Computed values

1. AlN, point defect Pb_{Al}, q = +1, defect density 1×10²⁰ cm⁻³, without phonon-carrier scattering: HSE06 (partly with r2SCAN force constants) + T-matrix and Boltzmann transport (remark: the same calculation in r2SCAN missed its lab check on dopants that give free carriers; the defect's scattering is probably a little low; from a small supercell, whose images affect the defect strongly) mode-averaged phonon-defect scattering rate at ν = 2 THz 18 ns⁻¹, mode-averaged phonon-defect scattering rate at ν = 3 THz 850 ns⁻¹, mode-averaged phonon-defect scattering rate at ν = 4 THz 170 ns⁻¹, mode-averaged phonon-defect scattering rate at ν = 6 THz 63 ns⁻¹, mode-averaged phonon-defect scattering rate at ν = 8 THz 81 ns⁻¹, mode-averaged phonon-defect scattering rate at ν = 12 THz 83 ns⁻¹
2. wurtzite CdSe, point defect B_{Cd}, dopant-favourable growth limit, (Δμ_B, Δμ_Cd) = (-0.15, -1.13) eV with respect to the elements: r2SCAN+rVV10 with HSE06 band edges + a hydrogenic model with r2SCAN's band mass (remark: not checked against measurements) formation energy in the 0 charge state with the Fermi level at the valence band maximum 1.93 eV
3. amorphous In-Ga-Zn-O (In:Ga:Zn = 4:1:1), In atom (neighbours O at 2.07, 2.11, 2.12 and 2.29 Å; H at 2.40 Å; nearest metal Zn at 2.90 Å; 1.94 Å from the defect) at an O vacancy holding one H (charge 0; as H on metal; the missing O was bonded to 2 In, 1 Ga and 1 Zn; nearest metals Zn at 1.9 Å, In at 1.9 Å, Zn at 2.7 Å, In at 2.7 Å and In at 3.5 Å): LAK on r2SCAN geometries (remark: not checked against measurements; a learned potential made the glass; it may ionize in a larger cell; the isotropic part lacks core polarization; this form is never the stable one in HSE06) A_iso(¹¹⁵In) 1493 MHz, ¹¹⁵In hyperfine coupling tensor principal component (smallest in magnitude) 1434 MHz, A_mid(¹¹⁵In) (hyperfine principal value of intermediate magnitude) 1437 MHz, principal value of A(¹¹⁵In) with the largest magnitude 1608 MHz
4. bare Ru(0001) slab, methanesulfonic acid adsorbed, in-plane cell area 1.01 nm²: rev-vdW-DF2//r2SCAN+rVV10 (remark: this method missed its lab check on desorption; a lower, reacted state exists) E_ads of the molecule (negative = bound) -0.86 eV